EAM (force field) predicts that the (100) surface of WFePt2 (I4/mmm) (5.7 Å film) has a specific surface energy of 2.45 J m⁻².
MS1 gives a slab cut parallel to the (110) plane of In$_4$MgSr$_5$ (ca. 9 Å thick, outermost indium exchanged for mercury) a work function of 2.76 eV.
TM predicts that the (11-20) surface of RaCd2As2 (P-3m1) (4.5 Å film) has a calculated min. direct gap of 0.936 eV.
r²SCAN predicts that carbon at the nitrogen position ($\mathrm{C_{N}}$) in La$_3$NTe$_3$ (#12) (substitution level 1/4) has a total spin moment per cell of 1 μB and a largest single-site spin moment (m$_{max}$) of 0.276 μB.
r2SCAN+D3(BJ)-ATM predicts that TaNb2WS8 (Imm2) has a DOS within ~0.4 eV of E$_F$ of 0.527 states/eV per atom.
r²SCAN predicts that InMg$_2$SnSr (100) (#107) (7.0-Å-thick slab) has a ⟨d$_{NN}$⟩ of 2.981 Å, a geometric slab thickness excluding atomic radii of 5.066 Å and a shortest interatomic distance of 2.771 Å.
PBEsol gives germanium at the gallium position ($\mathrm{Ge_{Ga}}$) in ordered Ga$_{0.4}$Al$_{0.6}$N (#44) (substitution level 1/10) a substitution energy of 2.21 eV.
PET-MAD-S 1.6 (machine-learned potential) predicts that CN$_2$Nb$_2$W (11$\bar{2}$0) (#187) (7.3-Å-thick slab) has a specific surface energy of 2.92 J m⁻².
LDA predicts that antimony at the germanium position ($\mathrm{Sb_{Ge}}$) in Cd$_2$Ge$_2$Sr (#139) (substitution level 1/10) has a DOS within ~0.4 eV of E$_F$ of 0.366 states/eV per atom.
r²SCAN predicts that BNi$_2$Pt (010) (#63) (8.3-Å-thick slab) has a ⟨d$_{NN}$⟩ of 2.063 Å, a geometric slab thickness excluding atomic radii of 7.024 Å and a shortest interatomic distance of 2.003 Å.
HSE06 predicts that a slab cut parallel to the (001) plane of GeNbSc (approximately 7 Å thick, indexed in the ordered unit cell, with La on the outermost Sc sites) has a calculated band gap E$_g$ of 0.00 eV.
r2SCAN+rVV10 gives a neutral gallium-on-nickel antisite ($\mathrm{Ga_{Ni}}$) (next to 6 Ga, 1 Ge and 6 Ni) in Ga$_3$GeNi$_4$ (#146) (32-atom cell, chemical potentials of the pure elements) an E$_{form}$ of 2.11 eV.
BEEF-vdW gives chlorine at the boron position ($\mathrm{Cl_{B}}$) in AlB2-type B$_2$Y (substitution level 1/16) (remark: doubtful) a substitution energy of 0.98 eV.
r²SCAN gives selenium at the indium position ($\mathrm{Se_{In}}$) in Bi2Te3-type In$_2$Te$_3$ (substitution level 1/14) (remark: doubtful: it includes the strain energy of another functional's geometry) a substitution energy of 1.30 eV.
HSE06 predicts that a neutral O vacancy (site 1 of 2) in LuSi2TaO8 (I-4m2) (36-atom cell) has a calculated largest spacing between adjacent energy levels near the Fermi level of 2.903 eV and a calculated energy gap between occupied and unoccupied states of 2.903 eV.
PBEsol gives HfMoSi$_6$Ti (#3) a DOS within ~0.4 eV of E$_F$ of 0.291 states/eV per atom.
TM gives a neutral cadmium-on-scandium antisite ($\mathrm{Cd_{Sc}}$) in CdO$_8$Sc$_4$Zn (#216) (28-atom cell, chemical potentials of the pure elements) (remark: doubtful: it includes the strain energy of another functional's geometry) an E$_{form}$ of 7.93 eV.
HSE06+D3(BJ) predicts that a neutral oxygen vacancy ($\mathrm{V_{O}}$) (next to 1 Sb) in O$_6$Sb$_2$U (#12) (36-atom cell, chemical potentials of the pure elements) (remark: doubtful: it includes the strain energy of another functional's geometry) has an E$_{form}$ of 3.97 eV.
r²SCAN predicts that CdF$_6$Zr (001) (#225) (4.2-Å-thick slab) has an electron affinity (EA) of 4.28 eV.
PET-OMat-S+D3(BJ) (machine-learned potential) gives gold at the zinc position ($\mathrm{Au_{Zn}}$) (site 2 of 2) in BiO$_6$ScZn$_2$ (#146) (substitution level 1/8) a substitution energy of 4.48 eV.
HSE06 gives a (101) film of Ca2ScPd3 (about 10 Å thick (on the ordered crystal's own axes), with Sr for the outermost Ca) a work function of 2.96 eV.
HSE06 gives a (100) film of AgZn2GaS4 (about 11 Å thick ({110} on the underlying tetragonal axes), with O for the outermost S) a calculated min. direct gap of 3.066 eV.
r²SCAN predicts that copper at the zinc position ($\mathrm{Cu_{Zn}}$) (site 1 of 2) in CdMg$_3$O$_6$Zn$_2$ (#25) (substitution level 1/8) has a total spin moment per cell of 1 μB and a largest single-site spin moment (m$_{max}$) of 0.673 μB.
r²SCAN predicts that BIn$_4$Sb$_5$ (#8) has an a-axis length of 7.720 Å, a lattice parameter b of 22.32 Å and a c-axis length of 4.426 Å.
r²SCAN predicts that a neutral nickel vacancy ($\mathrm{V_{Ni}}$) (7-fold site) in CaNi$_4$Sn$_2$Sr (#187) (32-atom cell, chemical potentials of the pure elements) has an E$_{form}$ of 0.23 eV.
HSE06 predicts that MoPd$_5$ (#65) (remark: doubtful: it includes the strain energy of another functional's geometry) has a formation energy per atom of -0.10 eV per atom.
PBEsol gives As substituting for Se in a sheet of ZrSeTe (1 in 12) (remark: doubtful: the k-points may have missed a band edge, or a crossing of bands) a work function of 5.22 eV.
LDA gives a neutral F vacancy in a sheet of Ti2CF2 (45-atom cell, from the pure elements) (remark: doubtful: it includes the strain energy of another functional's geometry) an E$_{form}$ of 5.77 eV.
BLYP predicts that the (10-10) surface of La3Pd2CuAl3 (P-62m) (18.8 Å film) has a work function of 1.65 eV.
r2SCAN+D3(BJ) gives Mg$_3$Rh$_2$Y$_3$Zn (10$\bar{1}$0) (#189) (6.4-Å-thick slab) a specific surface energy of 1.46 J m⁻².
r²SCAN gives KNa$_2$NiO$_2$ (#139) (remark: doubtful: the average over energy may be far from the value at the Fermi level itself, and can even change the other way) a DOS within ~0.4 eV of E$_F$ of 0.452 states/eV per atom.
HSE12 gives MgPbSe$_2$ (100) (#12) (16.2-Å-thick slab) a calculated min. direct gap of 2.051 eV.